First-principles data

crystal, symmetry, theory, bulk modulus B_0 [GPa]
BaAs₂S₄, P1, r2SCAN+rVV10, 28
lithium gadolinium copper oxide (LiGd₄CuO₈), Cmmm, r2SCAN, 136
WTe₃O₁₂, P1̄, r2SCAN, 99
ScFe2, Fd-3m, r2SCAN, 113
intermetallic ScPt₂In₂, Pmmn, r2SCAN, 119
thorium cobalt carbide (Th₂CoC), Cmcm, r2SCAN, 117
LuB₂C₂, P4/mbm, r2SCAN, 193
intermetallic Li₄ScPd₃, P4mm, r2SCAN, 46
LiSiBO4, I-4, r2SCAN+rVV10, 105
Sc₃Se₃S, Cm, r2SCAN, 63
kotulskite (PdTe), P63/mmc, r2SCAN+rVV10, 111
Ca2BiScO6, P21/c, r2SCAN+rVV10, 149